{"formula": "ordered Al2Ge0.5Si0.5O5", "sg": "Amm2", "case": "sulfur dopant on an oxygen site (S_O) (site 4 of 6), 1 in 30", "xc": "HSE06", "lattice parameter a [Å]": 9.839, "lattice constant b [Å]": 3.388, "c [Å]": 9.663, "doped-site bond distance d_avg, averaged over the 3 nearest neighbours [Å]": 2.264, "relative variation of the volume per atom [%]": 5.461}
{"formula": "Pd8Al2Sb", "sg": "C2/m", "case": "(100) surface, 19.8 Å film", "xc": "HSE03", "remark": "doubtful: it includes the strain energy of another functional's geometry", "specific surface energy [J m-2]": 1.57}
{"formula": "calcium dioxide (CaO2)", "sg": "C2/c", "case": "(010) slab, 8.9 Å film", "xc": "HISS", "ionization potential [eV]": 4.92}
{"formula": "Ga3 Nb3 Sb3 Ti7", "sg": "P-62m", "xc": "HSEsol", "remark": "doubtful: the average over energy may be far from the value at the Fermi level itself, and can even change the other way", "electronic density of states near the Fermi level (within about 0.4 eV) [states/eV per atom]": 0.590}